{"formula": "Ca2Pt2Sn", "sg": "C2/m", "case": "In substituting for Sn, 1 in 6", "xc": "r2SCAN+D3(BJ)", "density of states within about 0.4 eV of the Fermi level [states/eV per atom]": 0.436}
{"formula": "Sn2CuNiPd4", "sg": "Pmmm", "case": "neutral Sn vacancy, 32-atom cell", "xc": "r2SCAN+SOC", "remark": "doubtful: the average over energy may be far from the value at the Fermi level itself, and can even change the other way", "density of states within about 0.4 eV of the Fermi level [states/eV per atom]": 0.414}
{"formula": "Ga5Zr3", "sg": "Cmcm", "xc": "DFT (PBEsol)", "density of states within about 0.4 eV of the Fermi level [states/eV per atom]": 0.374}
{"formula": "NbTa2Hf3C6", "sg": "P-3m1", "xc": "HSE06 hybrid DFT", "density of states within about 0.4 eV of the Fermi level [states/eV per atom]": 0.230}
{"formula": "Ca4MgAg", "sg": "P4/mmm", "xc": "r2SCAN meta-GGA", "density of states within about 0.4 eV of the Fermi level [states/eV per atom]": 0.837}
{"formula": "CaYPd4In2", "sg": "P-6m2", "xc": "SOGGA", "density of states within about 0.4 eV of the Fermi level [states/eV per atom]": 0.510}
{"formula": "Mg2ScZn", "sg": "F-43m", "case": "neutral Mg vacancy (next to 4 Mg and 4 Zn), 32-atom cell", "xc": "DFT-LDA", "density of states within about 0.4 eV of the Fermi level [states/eV per atom]": 0.468}
{"formula": "AgIrRu6", "sg": "P4/mmm", "case": "Pt substitutional on Ag, 1 in 4", "xc": "r2SCAN+SOC", "density of states within about 0.4 eV of the Fermi level [states/eV per atom]": 1.096}